Calculated properties

RPBE//rev-vdW-DF2 predicts that splitting of Al(CH3)3* into Al(CH3)2* and CH3* on the (111) face of rhodium with preadsorbed chlorine at 6.0 × 10¹⁴ cm⁻² (1.01 nm² surface supercell) (remark: the layer rearranges into a higher form than its reference, and a lower one may exist; the reactant is unbound in this method, so this means little) has an activation energy from the adsorbed reactant of 0.01 eV.
rev-vdW-DF2 predicts that the CH2CCHCCH2 adsorbate on the Al/Rh-terminated RhAl(110) facet has a q_Bader(ads) of -1.58 e, an adsorbate-induced work function change, one adsorbate per 1.01 nm² of -0.32 eV and a harmonic ν_max of the adsorbate of 3043 cm^-1.
optB86b-vdW on r²SCAN geometries predicts that vacancy-mediated manganese diffusion in NiAl in Pm-3m, #221 (replacing aluminum, with an aluminum-site vacancy as its partner) (remark: not checked against measurements; activation energies built on it missed their lab check) has an E_m (3D) of 2.07 eV and an E_saddle,max (solute hops) − E_min (solute–vacancy pair) of 2.07 eV.
a collision-limit estimate on ωB97M-V//PBE0-D3(BJ) gives the gas-phase reaction Ti(nPr)4 → Ti(nPr)3 + nPr (remark: not checked against measurements) a log10(k∞,max/s⁻¹) at 200 °C of -7.1, a log10(k∞,max/s⁻¹) at 300 °C of -2.4 and a log10(k∞,max/s⁻¹) at 400 °C of 0.9.
DFT-HSE06 gives a defect pair of a vacant carbon site and a hydrogen interstitial defect (Va_C–H_i) in zinc-blende SiC (3C polytype, charge 0, spin 1/2, about C2v symmetry, nucleus: Si with 4 C at 1.89 Å, 3.01 Å from the atom with the most spin, mean of 2 alike) (remark: the isotropic part lacks core polarization) a weakest principal silicon-29 hyperfine coupling of -18.9 MHz, a ²⁹Si A-tensor principal component of second-largest magnitude of -19.6 MHz and a largest-magnitude principal value of the ²⁹Si hyperfine tensor of -25.8 MHz.
ωB97X-D3(BJ) gives gaseous CuCp(PMe3) (name: (cyclopentadienyl)(trimethylphosphine)copper) a zero-point energy correction of 5.414 eV.
dielectric-dependent range-separated hybrid r²SCAN gives zinc atom replacing indium in a free-standing InSe monolayer (remark: such values missed their lab check) an E(+/0) - E_VBM of 1.05 eV, an E_CBM - E(+/0) of 2.13 eV, an ε(+1/0) − E_vac of -5.90 eV, an E(0/−) - E_VBM of 1.52 eV, an E_CBM - E(0/−) of 1.65 eV and an ε(0/-1) − E_vac of -5.42 eV.
rev-vdW-DF2//r²SCAN+rVV10 gives a full inhibitor layer of aniline (bound by aniline → C6H6N* + ½ H2) on clean W(110) (inhibitor coverage 2.0 nm⁻² (molecules), 1.48 nm² cell) (remark: r2SCAN+rVV10 missed its lab check on layers' densities and losses; the full layer's count is a toss-up) a mean ΔE_rxn per molecule of -2.60 eV and an adsorption reaction energy of the weakest-bound molecule in the layer (negative = exothermic) of -2.50 eV.